Calculated properties

1. bixbyite In2O3, Mg_In-Si_In associate, q = 0, point group C1: DFT-r2SCAN (remark: the structure may be metastable in r2SCAN; further local modes may be missing) interatomic distance d_Si–O from the defect Si, averaged over 4 adjacent O atoms 1.689 Å, interatomic distance d_Mg–O from the defect Mg, averaged over 3 adjacent O atoms 2.100 Å, total spin moment m_spin 0 μ_B
2. the reaction CH3OH* → CH2OH* + H* on Rh(211) precovered with 1.7 (EtCp) per nm², 1.78 nm² cell: optB88-vdW//rev-vdW-DF2 (remark: the same calculation in rev-vdW-DF2 missed its lab check on clean surfaces' barriers) activation barrier relative to the adsorbed reactant 0.66 eV, E_TS − E(separately adsorbed products) 0.84 eV
3. gas-phase protolysis NbH3Cp2 + HCOOH → NbH2(HCOO)Cp2 + H2: ωB97M-V//ωB97X-D3(BJ) (remark: this method missed its lab check on activation energies) Δ‡H at 298 K (singlet PES, referenced to separated reactants) 89.4 kJ/mol
4. Al3 Ru2 in No. 139, C_i defect, energetically preferred site, C with 2 Al and 4 Ru neighbors, CH4 as the C source, H2 released: PBEsol on rescaled r2SCAN geometries (remark: not checked against measurements) dissolution energy neglecting zero-point vibrations 2.90 eV, energy of dissolution (r2SCAN ZPVE included) 2.36 eV
5. hydroxyl-terminated β-Ga2O3(010), 5.8 terminal OH and 5.8 bridging OH per nm², reaction O-GaCl2* + H2O → O-GaCl(OH)* + HCl (co-reactant's ligand exchange; following O-H* + GaCl3 → O-GaCl2* + HCl; the grafted Ga is bonded to one O and two OH of the surface), A = 1.37 nm² per surface cell: transition-state theory on rev-vdW-DF2//r2SCAN+rVV10 (remark: r2SCAN+rVV10 missed its lab check on barriers; the barrier may be largely the molecule's release from another site; the saddle may be that of another motion) log10 r (r in s⁻¹ per free site), from the gas phase at 1 Torr and 100 °C -4.5, log10 r (r in s⁻¹ per free site), from the gas phase at 1 Torr and 200 °C -3.3, log10 r (r in s⁻¹ per free site), from the gas phase at 1 Torr and 300 °C -2.5, log10 r (r in s⁻¹ per free site), from the gas phase at 1 Torr and 400 °C -1.9, lg(k/s⁻¹), adsorbed state → TS, at 100 °C -2.5, lg(k/s⁻¹), adsorbed state → TS, at 200 °C 0.6
6. Pt(111) surface reaction step Al(CH3)3(s) + PtF6(s) → Al(CH3)3F(s) + PtF5(s), with (s) denoting an adsorbed surface species: optB88-vdW//rev-vdW-DF2 (remark: the same calculation in rev-vdW-DF2 missed its lab check; a bond is so stretched that an adsorbate may be little more than its pieces; only an estimate, as no saddle converged; the top lies below the separated reactants or products) activation barrier with respect to the separately adsorbed reactants -0.17 eV
7. alpha-SnO in P4/nmm, In on Sn's site next to In on Sn's site, charge 0, atom: O with 3 Sn at 2.18 to 2.20 Å and 1 In at 2.30 Å, 2.3 Å from the defect: HSE06 ΔSCF on r2SCAN geometries (remark: such values missed their lab check; less sure, as charge may have moved towards the hole) O 1s core-level shift (CLS) referenced to the ideal bulk crystal -0.08 eV
8. six-coordinate site of α-AlF3(01-12), ligand transfer F* + Ga(CH3)3 → CH3* + GaF(CH3)2, which hands CH3 to a top Al atom (originally bonded to 6 F), surface area of 1.92 nm² per cell: r2SCAN+rVV10 (remark: the saddle may be that of another motion) TS Bader partial charge on the reacting Al atom 2.66 e, TS Bader partial charge on the reacting F atom -0.88 e, TS Bader partial charge on the reacting Ga atom 1.34 e, TS Bader partial charge on the reacting C atom -0.42 e
9. Mg1 O1 in No. 225, N_O-Va_O associate, charge 0, spin 1/2, about C2v symmetry, nucleus: O with 6 Mg at 2.09 to 2.14 Å, 2.09 Å from the atom with the most spin: PBEsol on HSE06 geometries ¹⁷O isotropic hyperfine coupling constant -17.7 MHz, uniaxial hyperfine constant b of the oxygen-17 nucleus (A∥ = a + 2b) -3.07 MHz, ¹⁷O C_Q -0.51 MHz, Voronoi spin population of the atom 0.022 electrons
10. monoclinic (P21/c) HfO2 with Gd on 6.25% of the cation sites and compensating vacancies on 1.56% of the O sites, clamped to the polar phase's (001) plane at +2% biaxial strain, in its own lowest orientation, one quasi-random Hf30Gd2O63 cell: DFT-PBEsol (remark: not checked against measurements) total energy difference with respect to the Pca2_1 ferroelectric film -78.8 meV per formula unit
11. N1 V2 in No. 162, vacancy-assisted potassium migration, at a V lattice site with a paired V vacancy, rich limits bounded by the pure elements or by spontaneously forming vacancies, no competing compounds included: PBEsol on r2SCAN geometries (remark: the same calculation in r2SCAN missed its lab check; diffusion in real samples may be far faster) diffusion activation energy at the equilibrium vacancy concentration under V-rich conditions 4.84 eV, diffusion activation energy at the equilibrium vacancy concentration under N-rich conditions 3.15 eV
12. bromellite (BeO), B_Be defect, total magnetic moment 1 μB for q = -2 and 0 μB for q = -3, metastable configuration at q = -3: DFT-HSE06 (remark: it has rearranged away from the named sites; one charge is never the lowest (negative U); such energies were too low in their lab check) Franck-Condon photoionization energy for electron release from charge -3 3.30 eV, vertical emission energy for recombination of a valence band hole with the defect in charge state -3 6.26 eV
13. bare W(110), surface W atom (bonded to 10 W, and to I of the adsorbate; level with the adsorbate-free surface's top heavy atom; one of 2 alike) beside reacted HI (split into I (on W) and H (on W)), coverage 0.88 per nm²: r2SCAN ΔSCF on r2SCAN+rVV10 geometries (remark: its lab check passed, but had no case like this; other products may be lower) W 4f7/2 core-level binding energy relative to E_F (calibrated against one experimental peak) 31.17 eV, binding energy offset of the tungsten 4f7/2 photoemission peak from the substrate's own peak -0.23 eV, initial-state contribution to the W 4f7/2 core-level shift relative to the substrate peak -0.03 eV, final-state component of the W 4f7/2 CLS (referenced to the substrate line) -0.20 eV
14. intermediate of the gas-phase ligand exchange Hf(CH3O)4 + SiH3N(CH3)2 → Hf(N(CH3)2)(CH3O)3 + SiH3OCH3, in the singlet state, with the new bonds and those yet to be cleaved: ωB97X-D3(BJ) Si–O distance (bond formed in the reaction) 2.12 Å, bond order (Mayer) of the Si–O bond formed on going from reactants to products 0.35
15. bare Cu(100), surface Cu atom (bonded to 8 Cu, and to N of the adsorbate; 0.2 Å above the adsorbate-free surface's top heavy atom; one of 3 alike) beside the adsorbed product of the step Ti(NMe2)4 → Ti(NMe2)3* + NMe2*, coverage 0.99 per nm²: r2SCAN ΔSCF on r2SCAN+rVV10 geometries (remark: its lab check passed, but had no case like this; the product may have lower forms) Cu 2p3/2 core-level binding energy relative to E_F (calibrated against one experimental peak) 932.37 eV, binding energy offset of the copper 2p3/2 photoemission peak from the substrate's own peak -0.43 eV, initial-state contribution to the Cu 2p3/2 core-level shift relative to the substrate peak -0.38 eV, final-state component of the Cu 2p3/2 CLS (referenced to the substrate line) -0.05 eV
16. hexagonal La2O3(0001) hydroxylated to 10.0 OH groups/nm², Cl atom (bonded to 3 La of the surface) of reacted Cl2 (split into 2 × Cl (on La)), areal coverage of 0.83 per square nanometer: r2SCAN on r2SCAN+rVV10 geometries (remark: one of several forms of this termination; the surface is metastable, as it has a lower form; other products may be lower; a little less sure, as it converged slowly) Bader atomic charge q(Cl) in the core-hole final state, hole charge counted 0.00 e, change in adsorbate Bader electron population from the ground state to the core-hole state (overestimates electron transfer) 0.19